compound & space group & case & theory & result \\
\hline
La$_2$SiO$_4$ & Cmcm, no. 63 & - & DFT-r2SCAN & net magnetic moment 0.00 μB per atom \\
Co$_3$MoN$_4$ & Pmn2$_1$, no. 31 & - & DFT-r2SCAN & shear modulus 43 GPa; Young's modulus 116 GPa \\
BaMnO$_2$ & C2/c, no. 15 & - & DFT-r2SCAN & calculated band gap 1.08 eV \\
LaThMo2O7 & Imma & - & r²SCAN+U & calculated least direct gap 0.52 eV \\
Cu$_4$AlTe$_5$ & I-4, no. 82 & (310) surface plane & r²SCAN+rVV10 & surface energy 0.55 J/m² \\
FeNbO$_2$F$_4$ & P2$_1$, no. 4 & - & r²SCAN+U+rVV10 & formation energy -2.86 eV per atom \\
Mn$_2$Fe$_3$Ge & P6$_3$/mmc, no. 194 & double counting: fixed, bands: r2scan, kelvin: 600 & r²SCAN+DMFT at 600 K with a fixed double counting, paramagnetic & paramagnet's gap by DMFT 0.0 eV; paramagnet's largest lasting local moment along one axis by DMFT 3.45 μB; largest instantaneous local moment along one axis by DMFT 3.64 μB \\
BaInAlSi & Amm2, no. 38 & - & DFT-r2SCAN & volume 26.5 Å³ per atom \\